Simulation summary

At the DFT (PBEsol) level, the Pd-Ga-Sn compound Pd9GaSn2 (P4/mmm) shows a density of states N(E) averaged over approximately EF ± 0.4 eV of 0.625 states/eV per atom, a Hill shear modulus of 56.05 GPa, a Young's modulus E in the Hill approximation of 152.5 GPa, an elastic stiffness constant C11 of 227.5 GPa, an elastic stiffness constant C12 of 159.1 GPa and an elastic stiffness constant C13 of 159.5 GPa.
According to hybrid DFT (HSE06), WRb2F4Cl2 (C2/m) has a density of states N(E) averaged over approximately EF ± 0.4 eV of 0.030 states/eV per atom.
At the vdW-DF3-opt2 level, the point defect N(C) in Mo2SrSi2C (P4/mmm) (sublattice concentration 1/4) shows a density of states N(E) averaged over approximately EF ± 0.4 eV of 0.511 states/eV per atom.
According to hybrid DFT (HSE06), the point defect Zr(Hf) in hafnium nickel boride HfNi2B2 (I4/mmm) (sublattice concentration 1/5) has a density of states N(E) averaged over approximately EF ± 0.4 eV of 0.358 states/eV per atom.
According to DFT (LDA), a neutral N-on-As antisite in In3GaN2As2 (Amm2) (32-atom cell) has a density of states N(E) averaged over approximately EF ± 0.4 eV of 0.150 states/eV per atom.
According to DFT (r2SCAN), the point defect Co(Cu) in Mo-Cu-Al compound MoCuAl4 (P4/mmm) (sublattice concentration 1/4) has a density of states N(E) averaged over approximately EF ± 0.4 eV of 0.520 states/eV per atom.
At the DFT (r2SCAN) level, a neutral Tl-on-Cl antisite (site 1 of 2) in AgCuTl2Cl6 (I4/mmm) (30-atom cell) shows a density of states N(E) averaged over approximately EF ± 0.4 eV of 0.278 states/eV per atom.
According to AM05, the point defect Hf(Sc) in La-Sc-Ti-Ir compound LaScTiIr2 (I-4m2) (sublattice concentration 1/5) (remark: doubtful: the average over energy may be far from the value at the Fermi level itself, and can even change the other way) has a density of states N(E) averaged over approximately EF ± 0.4 eV of 0.915 states/eV per atom.
At the vdW-DF2 level, the point defect Co(Cr) in Yb-Cr-Al compound YbCr4Al8 (I4/mmm) (Co doping level: 12.5%) (remark: doubtful; 4f moments left out) shows a density of states N(E) averaged over approximately EF ± 0.4 eV of 0.755 states/eV per atom, a spin polarization near EF of -2.11 %, a net μ_spin per cell of 3.975 μB and a largest local spin magnetic moment μ_spin of 1.266 μB.
At the HISS level, the point defect Ag(Au) in La-Au-Ga compound La2AuGa7 (P-4m2) (sublattice concentration 1/4) shows a density of states N(E) averaged over approximately EF ± 0.4 eV of 0.207 states/eV per atom.
According to DFT (r2SCAN), the neutral point defect B(i) in Ta-Ru-Cu compound Ta3Ru4Cu (Pmmm) (32 atoms per supercell) has a density of states N(E) averaged over approximately EF ± 0.4 eV of 0.507 states/eV per atom.
According to hybrid DFT (HSE06), the point defect N(C) in tantalum gallium aluminum carbide Ta4GaAlC2 (P-6m2) (sublattice concentration 1/8) has a density of states N(E) averaged over approximately EF ± 0.4 eV of 0.288 states/eV per atom.
According to r2SCAN+rVV10, the point defect Bi(Ge) (4-fold site) in yttrium palladium gallium germanide Y2Pd4GaGe3 (C222) (sublattice concentration 1/9) has a density of states N(E) averaged over approximately EF ± 0.4 eV of 0.482 states/eV per atom.
At the DFT (LDA) level, the point defect Au(Pt) in Pt-Cu-Ga compound Pt2CuGa (P4/mmm) (Au doping level: 25%) shows a density of states N(E) averaged over approximately EF ± 0.4 eV of 0.260 states/eV per atom.
According to AM05, the sodium palladium nickel oxide Na2PdNiO4 (P2/m) has a density of states N(E) averaged over approximately EF ± 0.4 eV of 0.376 states/eV per atom, a spin polarization near EF of 18.63 % and a largest local spin magnetic moment μ_spin of 1.411 μB.
According to DFT (PBEsol), the neutral point defect Va(Cr) (site 1 of 2) in chromium titanium zirconium nitride Cr2TiZr2N5 (R3m) (40 atoms per supercell) (remark: not the ground state) has a density of states N(E) averaged over approximately EF ± 0.4 eV of 0.308 states/eV per atom, a spin polarization near EF of -22.30 %, a net μ_spin per cell of 12.75 μB and a largest local spin magnetic moment μ_spin of 1.977 μB.
According to r2SCAN+D3(BJ)-ATM, the copper indium aluminum oxide CuIn4AlO8 (F-43m) has a density of states N(E) averaged over approximately EF ± 0.4 eV of 0.386 states/eV per atom, a spin polarization near EF of -37.62 % and a largest local spin magnetic moment μ_spin of 0.177 μB.
At the DFT (PBEsol) level, the lanthanum chromium oxide La3CrO (Pm-3m) shows a density of states N(E) averaged over approximately EF ± 0.4 eV of 1.006 states/eV per atom, a spin polarization near EF of 7.65 %, a Hill shear modulus of 24.95 GPa, a Young's modulus E in the Hill approximation of 66.41 GPa, an elastic stiffness constant C11 of 110.4 GPa and an elastic stiffness constant C12 of 42.94 GPa.
At the hybrid DFT (HSE06) level, the neutral point defect Y(In) in SnIn2Pd2RhY3 (Cm) (27 atoms per supercell) shows a density of states N(E) averaged over approximately EF ± 0.4 eV of 0.460 states/eV per atom.
According to DFT (PBEsol), the point defect Pt(Rh) (site 1 of 2) in Mo-Rh compound MoRh2 (Pnma) (sublattice concentration 1/16) has a density of states N(E) averaged over approximately EF ± 0.4 eV of 0.697 states/eV per atom.
According to HSE03, the point defect Ga(Si) in Sr5Ge2Si (I4/mcm) (sublattice concentration 1/4) has a density of states N(E) averaged over approximately EF ± 0.4 eV of 0.527 states/eV per atom.
According to DFT (r2SCAN), the Ag-Sn compound AgSn2 (I4/mmm) has a density of states N(E) averaged over approximately EF ± 0.4 eV of 0.373 states/eV per atom.
At the HSE12s level, the calcium rhodium indium antimonide Ca2Rh4InSb3 (C222) shows a density of states N(E) averaged over approximately EF ± 0.4 eV of 0.448 states/eV per atom.
According to r2SCAN+rVV10, the Nb-Cr-Al compound Nb2Cr3Al (R-3m) has a density of states N(E) averaged over approximately EF ± 0.4 eV of 0.585 states/eV per atom.
According to HISS, the point defect S(N) (site 3 of 4) in ordered Hf0.875Zr0.125N (P-1) (sublattice concentration 1/16) has a density of states N(E) averaged over approximately EF ± 0.4 eV of 0.254 states/eV per atom.
At the DFT (r2SCAN) level, the neutral point defect Va(Pt) in Mg-Sc-Pt compound MgSc2Pt2 (P4/mbm) (30 atoms per supercell) shows a density of states N(E) averaged over approximately EF ± 0.4 eV of 0.704 states/eV per atom.
According to DFT (r2SCAN), the scandium uranium cobalt germanide ScU3Co6Ge2 (P3m1) (remark: doubtful) has a density of states N(E) averaged over approximately EF ± 0.4 eV of 0.953 states/eV per atom, a spin polarization near EF of 30.89 %, a largest local spin magnetic moment μ_spin of 1.751 μB and an energy of mixing ΔE_mix (reference states: U2Co3Ge and Sc2Co3Ge, both in space group P63/mmc) of 21.80 meV/atom.
According to HSE06+D3(BJ), N substituting for S in Zr2PS2 (R-3m) (1 in 14) has a density of states N(E) averaged over approximately EF ± 0.4 eV of 0.142 states/eV per atom.
According to DFT (PBEsol), the neutral point defect Pd(W) in W-Pd compound WPd2 (Immm) (27 atoms per supercell) has a density of states N(E) averaged over approximately EF ± 0.4 eV of 0.649 states/eV per atom.
At the r2SCAN+rVV10 level, the neutral point defect Va(Te) (site 3 of 4) in tungsten molybdenum vanadium telluride WMo2VTe8 (Pmm2) (24 atoms per supercell) (remark: doubtful: the cell, or its vacuum, may be too small for this result) shows a density of states N(E) averaged over approximately EF ± 0.4 eV of 0.290 states/eV per atom, a spin polarization near EF of 6.78 %, a net μ_spin per cell of 1.478 μB and a largest local spin magnetic moment μ_spin of 1.783 μB.
At the DFT (r2SCAN) level, InCu2Se2S (Cc) shows a density of states N(E) averaged over approximately EF ± 0.4 eV of 0.480 states/eV per atom.
According to optB88-vdW, the neutral point defect Va(C) (site 2 of 3) in Si5C3 (P3m1) (32 atoms per supercell) has a density of states N(E) averaged over approximately EF ± 0.4 eV of 0.097 states/eV per atom.